{"formula": "trigonal Co₂Fe(11-20) surface", "sg": "P-3m1, trigonal", "case": "slab thickness = 7.9 Å", "xc": "DFT (PBEsol)", "magnetic moment per atom [Bohr magnetons per atom]": 2.09}
{"formula": "Fe2Co3Pd3", "sg": "P3m1", "xc": "HISS", "magnetic moment per atom [Bohr magnetons per atom]": 1.71}
{"formula": "monoclinic Cr₂Tl₄F₂ICl₅", "sg": "C2/m, monoclinic", "xc": "hybrid DFT (HSE06)", "magnetic moment per atom [Bohr magnetons per atom]": 0.57}
{"formula": "Fe2Pt2PdNi", "sg": "Cm", "case": "(010) surface, 3.8 Å film", "xc": "DFT (PBEsol)", "magnetic moment per atom [Bohr magnetons per atom]": 1.40}
{"formula": "HoAu2", "sg": "I4/mmm", "case": "(001) surface, 4.5 Å film", "xc": "DFT (r2SCAN)", "magnetic moment per atom [Bohr magnetons per atom]": 1.28}
{"formula": "tetragonal Ga₂ZnMn₅", "sg": "I4/mmm, tetragonal", "xc": "DFT (r2SCAN)", "magnetic moment per atom [Bohr magnetons per atom]": 2.14}
{"formula": "monoclinic TiMn₂S₄(010) surface", "sg": "C2/m, monoclinic", "case": "slab thickness = 6.6 Å", "xc": "DFT (r2SCAN)", "magnetic moment per atom [Bohr magnetons per atom]": 1.43}
{"formula": "Sc2Co3RhSn2", "sg": "Fmmm", "xc": "DFT (r2SCAN)", "magnetic moment per atom [Bohr magnetons per atom]": 0.25}
{"formula": "monoclinic Ni₈Co₃(100) surface", "sg": "C2/m, monoclinic", "case": "slab thickness = 11.3 Å", "xc": "DFT (PBEsol)", "magnetic moment per atom [Bohr magnetons per atom]": 0.97}
{"formula": "rhombohedral NdNaSe₂", "sg": "R-3m, rhombohedral", "xc": "mTASK", "magnetic moment per atom [Bohr magnetons per atom]": 0.75}
{"formula": "orthorhombic Fe₃Cr₅(010) surface", "sg": "Cmmm, orthorhombic", "case": "slab thickness = 5.9 Å", "xc": "DFT (PBEsol)", "remark": "doubtful", "magnetic moment per atom [Bohr magnetons per atom]": 0.73}
{"formula": "Mn2Ga2Se5", "sg": "P-3m1", "case": "sheet, 2 layers", "xc": "rVV10", "remark": "not the ground state", "magnetic moment per atom [Bohr magnetons per atom]": 1.05}